DFT results

CsLaTe2 in R-3m by the RPA on a reaction (on r2SCAN's orbitals) -> RPA reaction energy for release of solid tellurium 2.94 eV per Te atom
ZnBeTe₂ in I4̄2d, #122, reaction: release_Te by the RPA on a reaction (on r2SCAN's orbitals) -> RPA reaction energy for release of solid tellurium 1.11 eV per Te atom